Computed values

Hf1 O7 Sc2 Si1 (space group Cm), neutral vacancy on the O sublattice (site 2 of 5), simulation box of 44 atoms; HSE06; average outward displacement of the defect's nearest neighbors: -0.020 Å; maximum atomic displacement in the host lattice: 0.119 Å
ScSiTe3 (space group P-31m); r²SCAN+rVV10; direction-averaged hole mass mh (harmonic mean): 0.301 mₑ
Nb1 Pt9 Zn2 (space group P4/mmm), neutral vacancy on the Pt sublattice (site 3 of 4), 24-atom supercell, referenced to the pure elements; r²SCAN; formation energy E_f: 1.70 eV
In1 Pd2 Rh1 Sc4 (space group R-3m); optB88-vdW; electronic density of states near the Fermi level (within about 0.4 eV): 0.688 states/eV per atom
Sr2SbSnAs (space group P-1), Ge substituting for As, 1 in 6; r²SCAN+D3(BJ)-ATM; total spin magnetic moment of the cell: 1 μ_B; highest spin magnetic moment among all atomic sites: 0.206 μ_B
fcc Pt; HISS; electronic density of states near the Fermi level (within about 0.4 eV): 1.171 states/eV per atom
Pd12AgSn3 (space group P4/mmm), neutral Ag-on-Sn antisite (site 1 of 2), 32-atom cell; PBEsol; electronic density of states near the Fermi level (within about 0.4 eV): 0.822 states/eV per atom
tetragonal perovskite BaTiO3, neutral vacancy on the O sublattice (next to 1 Ti), simulation box of 30 atoms; PBEsol (remark: doubtful: the moment doesn't fit the electron count, so bands are partly filled on this k-mesh); total spin magnetic moment of the cell: 1.149 μ_B; highest spin magnetic moment among all atomic sites: 0.123 μ_B